{"formula": "rhombohedral F6FeV", "sg": "#148", "case": "-2% (0001) biaxial strain", "xc": "PBEsol+SOC", "density of states within about 0.2 eV of the Fermi level [states/eV per atom]": 0.652, "largest spin moment on one atom [μB]": 3.876, "largest orbital moment on one atom, in size [μB]": 0.069}
{"formula": "tetragonal Ta3V2", "sg": "#139", "xc": "PBEsol", "density of states within about 0.2 eV of the Fermi level [states/eV per atom]": 1.580, "shear modulus (Hill average) [GPa]": 52.26, "Young's modulus (Hill average) [GPa]": 144.3, "elastic constant C11 [GPa]": 285.4, "elastic constant C12 [GPa]": 155.8, "elastic constant C13 [GPa]": 160.9}
{"formula": "rhombohedral AlB4P5", "sg": "#160", "xc": "PBEsol+D4", "density of states within about 0.2 eV of the Fermi level [states/eV per atom]": 0.132}
{"formula": "hexagonal GeIn2Ni3", "sg": "#191", "xc": "TM", "density of states within about 0.2 eV of the Fermi level [states/eV per atom]": 0.553}
{"formula": "orthorhombic CNNbTi", "sg": "#25", "xc": "TM", "density of states within about 0.2 eV of the Fermi level [states/eV per atom]": 0.791, "mean Fermi velocity [10⁵ m/s]": 2.520}
{"formula": "Ba2CaAu", "sg": "P4/mmm", "xc": "WC", "density of states within about 0.2 eV of the Fermi level [states/eV per atom]": 1.103, "mean Fermi velocity [10⁵ m/s]": 3.122}
{"formula": "hexagonal LaNiSb", "sg": "#194", "xc": "r2SCAN", "density of states within about 0.2 eV of the Fermi level [states/eV per atom]": 0.425, "Drude plasma energy (mean over directions) [eV]": 2.211, "Drude plasma energy (in the basal plane) [eV]": 2.538, "Drude plasma energy (along c) [eV]": 1.333, "resistivity times mean free path, ρλ (mean over directions) [10⁻¹⁶ Ω m²]": 40.67, "resistivity times mean free path, ρλ (in the basal plane) [10⁻¹⁶ Ω m²]": 32.41}
{"formula": "SrNiAuAg", "sg": "R3m", "xc": "SCAN", "density of states within about 0.2 eV of the Fermi level [states/eV per atom]": 0.504, "mean Fermi velocity [10⁵ m/s]": 5.445}
{"formula": "A15 GaV3", "case": "cell parameters taken from V3Al", "xc": "PBEsol", "density of states within about 0.2 eV of the Fermi level [states/eV per atom]": 1.851}
{"formula": "hexagonal LaRh2Zn3", "sg": "#191", "case": "+2% uniaxial deformation along [1-100]", "xc": "PBEsol", "density of states within about 0.2 eV of the Fermi level [states/eV per atom]": 0.515, "energy relative to the unstrained cell [meV/atom]": 1.504, "uniaxial stress, positive in tension [GPa]": 1.429}
{"formula": "orthorhombic In2Te", "sg": "#63", "xc": "optB88-vdW", "density of states within about 0.2 eV of the Fermi level [states/eV per atom]": 0.414}
{"formula": "Sr3CuAg2As3", "sg": "R32", "case": "-1% biaxial strain in the (10-10) plane", "xc": "HSE06", "density of states within about 0.2 eV of the Fermi level [states/eV per atom]": 0.052, "energy relative to the unstrained cell [meV/atom]": 1.711, "mean in-plane stress, positive in tension [GPa]": -1.150}